Within RPBE//rev-vdW-DF2, the reaction AlH(CH3)Cl* → AlHCl* + CH3* on Al-terminated NiAl(100) (remark: this method puts whole depositions too far uphill) is found to have a reaction energy at infinite separation of the adsorbed species of -0.29 eV.
the reaction Al(N(CH3)2)(hfac)* → Al(hfac)* + N(CH3)2* on Al/Cu-terminated θ-CuAl2(101) (hfac: hexafluoroacetylacetonate) was studied in r2SCAN+rVV10//rev-vdW-DF2 (remark: this method puts whole depositions too far uphill), where its reaction energy at infinite separation of the adsorbed species equals 0.52 eV.